## non-crystalline In-Zn oxide of metal composition In:Zn = 1:2, Zn atom (bonded to 4 O; 3.81 Å from the defect) at an O vacancy (charge 0; the missing O was bonded to 4 Zn; nearest metals Zn at 1.4 Å, Zn at 1.6 Å, Zn at 1.7 Å, Zn at 2.3 Å and Zn at 3.1 Å)
HSE06 on r2SCAN geometries results
remark: such values missed their lab check; a learned potential made the glass
C_Q(⁶⁷Zn): 12.8 MHz

## non-crystalline Ga-Zn oxide of metal composition Ga:Zn = 1:1, Zn atom (bonded to 4 O at 1.90 to 2.05 Å), defect-free, quenched sample 6
r2SCAN with semicore states results
remark: such values missed their lab check; a learned potential made the glass
C_Q(⁶⁷Zn): -22.4 MHz

## amorphous In-Zn oxide (In:Zn = 1:5), Zn atom (bonded to 4 O; 3.57 Å from the defect) at an O vacancy (charge 0; the missing O was bonded to 4 Zn; nearest metals Zn at 1.7 Å, Zn at 1.8 Å, Zn at 1.9 Å, Zn at 2.1 Å and Zn at 3.2 Å)
LAK on r2SCAN geometries results
remark: such values missed their lab check; a learned potential made the glass; it may ionize in a larger cell
C_Q(⁶⁷Zn): -20.7 MHz

## amorphous In-Zn oxide (In:Zn = 1:3), Zn atom (bonded to 5 O; 3.14 Å from the defect) at an O vacancy holding two H (charge 0; as two H on metals; the missing O was bonded to 1 In and 3 Zn; nearest metals In at 2.0 Å, Zn at 2.1 Å, Zn at 2.1 Å, Zn at 2.3 Å and In at 3.3 Å)
DFT-r2SCAN results
remark: such values missed their lab check; a learned potential made the glass; the sign means little, as η is near 1
C_Q(⁶⁷Zn): -11.6 MHz
electric field gradient asymmetry parameter: 0.95

## amorphous Ga-Zn oxide (Ga:Zn = 1:2), Zn atom (bonded to 4 O; 3.44 Å from the defect) at interstitial H (charge +1; as a hydroxyl; nearest metals Ga at 2.4 Å, Zn at 2.5 Å, Zn at 2.6 Å, Zn at 2.8 Å and Ga at 2.9 Å)
LAK on r2SCAN geometries results
remark: such values missed their lab check; a learned potential made the glass; includes a lasting rearrangement of the glass
C_Q(⁶⁷Zn): 46.1 MHz

## amorphous In-Ga-Zn-O (In:Ga:Zn = 2:1:2), Zn atom (bonded to 3 O; to 4 O without the defect; 2.48 Å from the defect) at an O vacancy holding one H (charge +1; as H on metal; the missing O was bonded to 1 In and 3 Zn; nearest metals Zn at 1.9 Å, Zn at 2.3 Å, Zn at 2.5 Å, In at 2.8 Å and Zn at 3.8 Å)
DFT-r2SCAN results
remark: such values missed their lab check; a learned potential made the glass
C_Q(⁶⁷Zn): 54.9 MHz
electric field gradient asymmetry parameter: 0.20

## non-crystalline In-Zn oxide of metal composition In:Zn = 5:1, Zn atom (bonded to 4 O; 3.37 Å from the defect) at interstitial H (charge -1; as a hydroxyl; nearest metals In at 2.6 Å, In at 3.0 Å, In at 3.0 Å, In at 3.3 Å and In at 3.3 Å)
HSE06 on r2SCAN geometries results
remark: such values missed their lab check; a learned potential made the glass; the structure isn't a minimum in HSE06; it may ionize in a larger cell; metals trap two of the electrons, and in HSE06 such forms are almost never as stable as charge +1; includes a lasting rearrangement of the glass
C_Q(⁶⁷Zn): -22.8 MHz

## amorphous In-Ga-Zn-O (In:Ga:Zn = 1:4:1), Zn atom (bonded to 4 O; 2.94 Å from the defect) at an O vacancy holding two H (charge 0; as two H on metals; the missing O was bonded to 1 In, 1 Ga and 1 Zn; nearest metals Zn at 2.1 Å, Ga at 2.2 Å, In at 2.6 Å, Ga at 2.8 Å and Zn at 3.1 Å)
DFT-r2SCAN results
remark: such values missed their lab check; a learned potential made the glass
C_Q(⁶⁷Zn): 9.5 MHz
electric field gradient asymmetry parameter: 0.88

## amorphous Ga-Zn oxide (Ga:Zn = 1:5), Zn atom (bonded to 4 O; 3.77 Å from the defect) at interstitial H (charge -1; as a hydroxyl; nearest metals Zn at 2.3 Å, Zn at 2.3 Å, Ga at 2.4 Å, Zn at 2.4 Å and Zn at 2.6 Å)
HSE06 on r2SCAN geometries results
remark: such values missed their lab check; a learned potential made the glass; it may ionize in a larger cell; metals trap two of the electrons, and in HSE06 such forms are almost never as stable as charge +1; the sign means little, as η is near 1
C_Q(⁶⁷Zn): -23.2 MHz

## amorphous In-Ga-Zn oxide (In:Ga:Zn = 1:3:6), Zn atom (bonded to 4 O at 1.96 to 2.09 Å), defect-free, quenched sample 6
LAK on r2SCAN geometries results
remark: such values missed their lab check; a learned potential made the glass
C_Q(⁶⁷Zn): 48.4 MHz

## amorphous In-Zn oxide (In:Zn = 2:1), Zn atom (bonded to 4 O at 1.90 to 2.02 Å) (the lower in coupling of 2 such), defect-free, quenched sample 8
r2SCAN with semicore states results
remark: such values missed their lab check; a learned potential made the glass; the sign means little, as η is near 1
C_Q(⁶⁷Zn): -20.2 MHz

## amorphous In-Ga-Zn-O (In:Ga:Zn = 2:1:3), Zn atom (bonded to 4 O; 2.83 Å from the defect) at an O vacancy (charge +2; the missing O was bonded to 3 In and 1 Zn; nearest metals In at 2.3 Å, In at 2.3 Å, In at 2.4 Å, Zn at 2.8 Å and Zn at 3.3 Å)
HSE06 on r2SCAN geometries results
remark: such values missed their lab check; a learned potential made the glass
C_Q(⁶⁷Zn): 27.7 MHz